* the gas-phase abstraction ZnCl2 + CH3 → ZnCl + CH3Cl: ωB97X-D3(BJ) activation entropy at 298 K and 1 bar relative to the separated reactants on the doublet surface -99.7 J/(mol K), ZPVE term in the enthalpy barrier for the doublet channel with respect to infinitely separated reactants 12.2 kJ/mol